| Formula | System | Functional | Remark | Result |
|---|---|---|---|---|
| SiBr2CH3 adsorbed on Mo(110) | - | r2SCAN+rVV10//rev-vdW-DF2 | the same calculation in rev-vdW-DF2 missed its lab check; some starts fell apart, so it may be short-lived | formation energy with CH4(g), SiH4(g), HBr(g) and H2(g) as reference species -2.30 eV |
| oxygen interstitial defect in a-In-Zn-O, In/Zn = 2/1 | peroxide site, bond lengths at q = 0: O–In 2.11 and 2.23 Å on one end, O–Zn 1.97 Å and O–In 2.20 Å on the other, E_F = E_C, μ_O = ½E(O2) | HSE06 (relaxed in HSE06) | a learned potential made the glass; not checked against measurements, and a related check on crystals missed; one site in one model | E_form, charge state 0 0.71 eV; E_form, charge state -1 0.70 eV; E_form, charge state -2 -0.06 eV |
| CH3C(CH2)CC(CH2)CH3 adsorbed on Ru(10-11) | - | r2SCAN+rVV10//rev-vdW-DF2 | the same calculation in rev-vdW-DF2 missed its lab check | formation energy w.r.t. CH4(g) + H2(g) 4.44 eV |
| atomic H on PF3-precovered Rh(111) (3.0 PF3/nm²) | simulation cell of 1.01 nm² in the surface plane | r2SCAN+rVV10//rev-vdW-DF2 | the same calculation in rev-vdW-DF2 missed its lab check on clean surfaces; the slab's lower magnetic state isn't used | formation energy relative to H2(g) -0.63 eV; ΔΔE_ads vs. clean surface (positive = weaker binding) 0.01 eV |
| CCCC(C)O adsorbed on Al-terminated θ-CuAl2(001) | - | RPBE//rev-vdW-DF2 | the same calculation in rev-vdW-DF2 missed its lab check; the surface itself rearranges | formation energy E_f with respect to gaseous CH4, H2O and H2 9.42 eV |
| N on O's site in amorphous In-Ga-Zn oxide (In:Ga:Zn = 1:1:2) | at an O site originally bonded to Ga at 1.84 Å, Ga at 1.88 Å, Zn at 1.97 Å, Fermi level at the conduction band minimum, against ½N2 and ½O2 | HISS | a learned potential made the glass; not checked against measurements, and a related check on crystals missed; one site in one model; includes a lasting rearrangement of the glass | E_form, charge state +1 5.29 eV |
| adsorbed SiCl on NiSi(111) (mixed Ni/Si termination, Cl precoverage 3.5 nm⁻²) | simulation cell of 1.16 nm² in the surface plane | RPBE//rev-vdW-DF2 | the same calculation in rev-vdW-DF2 missed its lab check on clean surfaces | formation energy E_f with respect to gaseous SiH4, HCl and H2 -0.98 eV; ΔΔE_ads vs. clean surface (positive = weaker binding) 0.42 eV |
| peroxo species hosting self-trapped holes (charge state +2) in the amorphous phase of InGaZnO4 | on atoms within a few Å of an O site at the top of the valence band, originally bonded to Zn at 1.97 Å, Ga at 1.99 Å, In at 2.13 Å, Zn at 2.16 Å, Fermi level at the conduction band minimum, against the perfect film | r²SCAN | a learned potential made the glass; not checked against measurements, and a related check on crystals missed; one site in one model | E_form, charge state +2 2.73 eV |
| F_O in amorphous In-Ga-Zn-O (In:Ga:Zn = 3:1:2) | O site with Ga–O = 1.90 Å and In–O = 2.04, 2.20 Å before defect formation, E_F = E_CBM, chemical potentials from ½F2 and ½O2 | DD-PBE0 | a learned potential made the glass; not checked against measurements; one site in one model | E_form, charge state +1 -1.14 eV; E_form, charge state -1 0.04 eV |
| RuH(PF3)4 on Al-terminated RuAl(100) | - | rev-vdW-DF2 | this method missed its lab check; some starts fell apart, so it may be short-lived | formation energy taking Ru(s), HF(g), PH3(g) and H2(g) as the reference states -9.25 eV |
| CH3C(C)CH on Al/Co-terminated CoAl(110) | - | rev-vdW-DF2 | this method missed its lab check | formation energy w.r.t. CH4(g) + H2(g) 4.07 eV |
| cyclo[C(CH2CH3)(SiCl2)CHCHCHCH] adsorbed on Ni-terminated δ-Ni2Si(100) (axes b < a < c) | - | r2SCAN+rVV10//rev-vdW-DF2 | the same calculation in rev-vdW-DF2 missed its lab check | formation energy with CH4(g), SiH4(g), HCl(g) and H2(g) as reference species 3.19 eV |
| oxygen vacancy (V_O) in the vicinity of the HfSiO4/Si(001) interface | 0.4 Å into the amorphous HfSiO4 from interface 1, the upper (001) face of Si against HfSiO4, at a site bonded to 1 Hf + 1 Si, Fermi level at the VBM of Si, against O2 molecules | HSE06 | one site in one model; a lower structure may be missing; not checked against measurements | E_form(q = +2) 4.87 eV |
| extra H atom at an interstitial site near the amorphous HfO2/amorphous Al2O3 interface | 4.5 Å inside a-HfO2 from interface 2, coordinated by 1 O (q = +1) or 2 Hf (q = -1), E_F = E_V of a-HfO2, H2 molecule reference | r²SCAN | one site in one model; not converged with the cell's size; not checked against measurements | E_form(q = -1) 3.05 eV |
| CH3C(CH3)N on Al-terminated Al3Ta(110) | - | r2SCAN+rVV10//rev-vdW-DF2 | the same calculation in rev-vdW-DF2 missed its lab check | formation energy E_f with respect to gaseous CH4, NH3 and H2 2.00 eV |
| CH2N on Si-terminated tetragonal MoSi2(112) | - | rev-vdW-DF2 | this method missed its lab check | formation energy E_f with respect to gaseous CH4, NH3 and H2 0.99 eV |
| cyclo[CH(SiCl)CHCHCHCH] adsorbed on Si-terminated PtSi(011) (axes b < a < c) | - | RPBE//rev-vdW-DF2 | the same calculation in rev-vdW-DF2 missed its lab check | formation energy with HCl(g), SiH4(g), CH4(g) and H2(g) as reference species 5.23 eV |
| Mo(CO)5(ads) on β-Mo2N(001) (Mo/N-term.) | - | RPBE//rev-vdW-DF2 | the same calculation in rev-vdW-DF2 missed its lab check | formation energy taking Mo(s), CH4(g), H2O(g) and H2(g) as the reference states 8.17 eV |
| N_O in amorphous In-Ga-Zn-O (In:Ga:Zn = 2:3:1) | O site with bonds to Ga (1.84, 1.87 Å) and In (2.07 Å) before defect formation, ε_F at the CBM, μ = ½E(N2) and ½E(O2) | r²SCAN | a learned potential made the glass; not checked against measurements, and a related check on crystals missed; a single hole may be bound too weakly; one site in one model | E_form, charge state 0 4.55 eV |
| SiH3SiHSiH3 on Si-terminated Mo3Si(110) | - | r2SCAN+rVV10//rev-vdW-DF2 | the same calculation in rev-vdW-DF2 missed its lab check; an adsorbate has partly split | formation energy w.r.t. SiH4(g) + H2(g) -2.21 eV |
| Ir(C2H4)2Cp adsorbed on Ir(111) | - | RPBE//rev-vdW-DF2 | the same calculation in rev-vdW-DF2 missed its lab check | formation energy (against Ir(C2H4)2Cp(g)) 0.33 eV; formation energy with Ir(s), CH4(g) and H2(g) as reference states 12.02 eV |
| oxygen interstitial in a-Ga2O3 | mean over 5 sites with 4 Ga around the defect's anion, Fermi level at the conduction band minimum, against ½O2 | HSE06 | a learned potential made the glass; not checked against measurements, and a related check on crystals missed | E_form, charge state -2 -2.17 eV |
| CH3CH2CH2C on Co/Si-terminated CoSi(100) | - | RPBE//rev-vdW-DF2 | the same calculation in rev-vdW-DF2 missed its lab check | formation energy w.r.t. CH4(g) + H2(g) 4.26 eV |
| Co(cyclo[C(CHCH3)CHCHCHCH]) adsorbed on Si-terminated CoSi2(111) | - | rev-vdW-DF2 | this method missed its lab check | formation energy with Co(s), CH4(g) and H2(g) as reference states 5.47 eV |